Simulation summary

monoclinic Li2NiSn(PO4)2 (P2_1/m); r2SCAN+U; mean Bader charge on lithium atoms: 0.91 e; mean Bader charge on nickel atoms: 1.42 e; mean Bader charge on tin atoms: 1.53 e; mean Bader charge on phosphorus atoms: 3.85 e; mean Bader charge on oxygen atoms: -1.56 e